Within DFT (PBEsol), the trigonal Rh₂Co (101̄0) surface (P3̄m1, trigonal) (thickness t = 6.8 Å) is found to have a net moment of 0.7 μB per atom.
Within mBEEF, the (100) surface of MgPb4S4Se (Imm2) (8.1 Å film) is found to have an electron affinity of 3.2 eV.
Within DFT (PBEsol), the tetragonal Ca₃Pd₂Ag (110) surface (P4/mmm, tetragonal) (thickness t = 5.0 Å) is found to have a computed band gap of 0.0 eV.
Within hybrid DFT (HSE06), the orthorhombic Sr₂OTe (110) surface (Cmcm, orthorhombic) (thickness t = 4.1 Å) is found to have a surface energy of 0.5 J/m².
the monoclinic MnOF₂ (010) surface (P2₁/c, monoclinic) (thickness t = 9.8 Å) was studied in SevenNet-0 (machine-learned potential), where its surface energy equals 0.4 J/m².
orthorhombic FeCoSi (Pnma, orthorhombic) was studied in DFT (r2SCAN), where its energy of formation equals -0.3 eV per atom.
orthorhombic Cs₅KS₆ (Amm2, orthorhombic) was studied in DFT (r2SCAN), where its mean distance from Cs to its 6 nearest neighbours equals 3.542 Å.
Pb substituting for Ca in CaYSc2Se4 (P2/m) (1 in 4) was studied in DFT (PBEsol), where its substitution energy equals 3.8 eV.